Simulation summary

crystal	symmetry	system	theory	remark	result
In2 Pt1 Rh1	P4/mmm	-	HSE06	-	density of electronic states g(E) within roughly 0.2 eV on either side of the Fermi level 0.280 states/eV per atom
Al1 Cd1 La1 Y1	F-43m	constrained to the MgLaYAl lattice	LDA	-	density of electronic states g(E) within roughly 0.2 eV on either side of the Fermi level 0.926 states/eV per atom; ⟨vF⟩ 2.618 10⁵ m/s
Mn5 S2 Te3	R3m	-	PBEsol	not the ground state	density of electronic states g(E) within roughly 0.2 eV on either side of the Fermi level 0.695 states/eV per atom; spin polarization ratio near the Fermi energy -34.92 %; largest single-site spin moment (m_max) 4.214 μ_B
Hf4ZnSnN2	P-6m2	-	LDA+SOC	-	density of electronic states g(E) within roughly 0.2 eV on either side of the Fermi level 0.350 states/eV per atom
Co2 In2 Sr1	I4/mmm	constrained to the SrIr2In2 lattice	r²SCAN	-	density of electronic states g(E) within roughly 0.2 eV on either side of the Fermi level 0.839 states/eV per atom; spin polarization ratio near the Fermi energy -31.49 %; largest single-site spin moment (m_max) 1.877 μ_B
Nb1 Rh2 Ru4 Ta1	P4/mmm	-	LAK	-	density of electronic states g(E) within roughly 0.2 eV on either side of the Fermi level 0.898 states/eV per atom
Pd5 Se2 Sn1	I4/mmm	-	HSE06+D3(BJ)	-	density of electronic states g(E) within roughly 0.2 eV on either side of the Fermi level 0.291 states/eV per atom; VRH shear modulus G 47.71 GPa; VRH Young's modulus 122.1 GPa; c11 170.0 GPa; c12 94.74 GPa; c13 67.60 GPa
Co1 Sm3 Sn1	Pm-3m	constrained to the La3CoSn lattice	optB86b-vdW+U	-	density of electronic states g(E) within roughly 0.2 eV on either side of the Fermi level 1.314 states/eV per atom; spin polarization ratio near the Fermi energy 72.45 %; largest single-site spin moment (m_max) 5.238 μ_B
Hf1 N4 Nb1 W2	P3m1	-	r2SCAN+rVV10	-	density of electronic states g(E) within roughly 0.2 eV on either side of the Fermi level 0.450 states/eV per atom
C54 titanium disilicide	-	+2.4% strain along [001], no Poisson relaxation	SCAN+rVV10	-	density of electronic states g(E) within roughly 0.2 eV on either side of the Fermi level 0.363 states/eV per atom; uniaxial stress σ (positive in tension) 9.009 GPa
Al4 Ru1 Y5	P4/mmm	-	r2SCAN+D3(BJ)	-	density of electronic states g(E) within roughly 0.2 eV on either side of the Fermi level 0.310 states/eV per atom
Sr2NiAuN	P4/mmm	-	HSE06	-	density of electronic states g(E) within roughly 0.2 eV on either side of the Fermi level 0.351 states/eV per atom
Rh1 Sn1	P63/mmc	-	WC	-	density of electronic states g(E) within roughly 0.2 eV on either side of the Fermi level 0.373 states/eV per atom
Se4 Sn2 Ta1 Te2	C2/m	(001) biaxial strain, ε = -1%	optB86b-vdW	-	density of electronic states g(E) within roughly 0.2 eV on either side of the Fermi level 0.505 states/eV per atom
Ta5Nb3	P4/mmm	-	PBEsol	-	density of electronic states g(E) within roughly 0.2 eV on either side of the Fermi level 1.353 states/eV per atom
ScPt2Zn2Ga2	R-3m	-	LDA	-	density of electronic states g(E) within roughly 0.2 eV on either side of the Fermi level 0.386 states/eV per atom
Ge1 Nb2 Si1 Ti2	P4mm	-	HSE06	-	density of electronic states g(E) within roughly 0.2 eV on either side of the Fermi level 0.424 states/eV per atom
Pt3Te5Se	R3	-	LDA	doubtful	density of electronic states g(E) within roughly 0.2 eV on either side of the Fermi level 0.433 states/eV per atom
Mo1 Si1 W2	P42/mmc	-	HSE06	-	density of electronic states g(E) within roughly 0.2 eV on either side of the Fermi level 0.332 states/eV per atom
Al5 Cu1	P4/mmm	-	r2SCAN+rVV10	doubtful	density of electronic states g(E) within roughly 0.2 eV on either side of the Fermi level 0.313 states/eV per atom
Ta4WMo	P4/mmm	-	r2SCAN+rVV10	-	density of electronic states g(E) within roughly 0.2 eV on either side of the Fermi level 0.919 states/eV per atom
Co4 Ni1 Pt1	P6/mmm	-	BLYP	-	density of electronic states g(E) within roughly 0.2 eV on either side of the Fermi level 1.181 states/eV per atom; spin polarization ratio near the Fermi energy -78.03 %; largest single-site spin moment (m_max) 1.741 μ_B
Ag1 Ga1 Pd1 Pt1	I4/mmm	-	AM05	-	density of electronic states g(E) within roughly 0.2 eV on either side of the Fermi level 0.264 states/eV per atom
La2Cr2O3Se2	I4/mmm	on the lattice of La2Cr2O3S2	r2SCAN+SOC	-	density of electronic states g(E) within roughly 0.2 eV on either side of the Fermi level 0.238 states/eV per atom; largest single-site spin moment (m_max) 3.703 μ_B; largest magnitude of the atomic orbital moment μL 0.018 μ_B